Simulation summary

* CrTiHfN3 (space group I4mm): CHGNet 0.3.0 (machine-learned potential) volume per atom 10.1 Å3/atom
* Sn₃Cu₅ (space group P6̄m2): PBE volume per atom 17.4 Å3/atom
* Cd₂Mg₂S₃Se (space group Cmmm), biaxially strained by -1% in the (010) plane: PBEsol+D3(BJ) volume per atom 18.6 Å3/atom
* Cu₂CdMgO₄ (space group P4mm): PET-OMat-S (machine-learned potential) volume per atom 14.5 Å3/atom
* ZrMoS4 (space group P2/m), at 2 GPa: GFN1-xTB (tight binding) (remark: doubtful: it relaxed to a cell whose proportions differ from the given one's by over 8%) volume per atom 19.1 Å3/atom
* ordered Ta₀.₅Nb₀.₅C (space group P6̄m2), biaxially strained by -0.8% in the (0001) plane: LDA volume per atom 11.0 Å3/atom
* Zr₂SnCGe₂ (space group I4̄m2), biaxially strained by -3% in the (001) plane: PBE volume per atom 23.9 Å3/atom
* HfWSi₂ (space group Pmc2₁): SevenNet-0 (machine-learned potential) volume per atom 15.7 Å3/atom